DFT results

compound, theory, result
Nb2Se3(10-1)/Bi2S3(100) junction, r2SCAN+rVV10, shortest distance across 2.87 Å; interface dipole 0.24 eV
Im-3m Fe(110) on I4/mmm Sm2O2Te(103), r2SCAN+rVV10, shortest distance across 2.20 Å; interface dipole 2.10 eV
AgCd2GaS4(100)/BiPO4(10-10) junction, r2SCAN+rVV10, shortest distance across 1.90 Å
Ni3S2(10-11)/SrBi2Ta2O9(100) junction, r2SCAN+rVV10, shortest distance across 1.97 Å; interface dipole 2.31 eV
WC(11-20)/CaO(100) junction, r2SCAN+rVV10, shortest distance across 2.04 Å; interface dipole 3.10 eV
LaMg3(111)/Lu2SiO5(11-1) junction, r2SCAN+rVV10, shortest distance across 2.30 Å; interface dipole 0.71 eV
Rh2P(100)/GaSb(100) junction, r2SCAN+rVV10, shortest distance across 2.41 Å; interface dipole 0.50 eV
Nb4O5(100)/AlInP2(100) [zincblende (110)] junction, r2SCAN+rVV10, shortest distance across 1.77 Å; interface dipole -1.16 eV